- AlIn2VO6 (R3, No. 146): r²SCAN magnetic moment 0.20 μB/atom
- TiCaH5 (Imma, No. 74): vdW-DF2 magnetic moment 0.13 μB/atom
- MnFe2 (Fmmm), +0.8% biaxial strain in the (001) plane: PBEsol magnetic moment 1.67 μB/atom
- GaCr3C2 (P6_3/mmc, No. 194), +1% [11-20] uniaxial strain: PBEsol magnetic moment 0.25 μB/atom
- Al3Pu (Pm-3m, No. 221): LDA (VWN) magnetic moment 0.00 μB/atom
- Co2Pt4AuCu (P4mm), -3% biaxial strain in the (110) plane: PBEsol magnetic moment 0.62 μB/atom
- Pb3SnZn2Rh8Fe2 (I4/mmm, No. 139): PBEsol magnetic moment 0.49 μB/atom
- Al2Cu6CoPt3 (Cm, No. 8): optPBE-vdW magnetic moment 0.13 μB/atom
- Ni4Pt4Cu (I4/mmm), +3% biaxial strain in the (110) plane: rMS-RPBEl magnetic moment 0.50 μB/atom
- CrPd12Zn3 (P4/mmm): r²SCAN magnetic moment 0.18 μB/atom
- Pt5Mn (Amm2, No. 38): HSE06 magnetic moment 0.23 μB/atom
- NpNi2Pb2 (I4/mmm): HLE17 magnetic moment 0.00 μB/atom
- CuFeO3 (R-3, No. 148): rev-vdW-DF2 magnetic moment 0.00 μB/atom
- FeRu5Si4 (P4/mmm): LDA (remark: not the ground state) magnetic moment 0.34 μB/atom
- TaCrMg2N4 (P2/m, No. 10): HSE06 magnetic moment 0.00 μB/atom
- FeVP2O8F2 (P-1): WC magnetic moment 0.36 μB/atom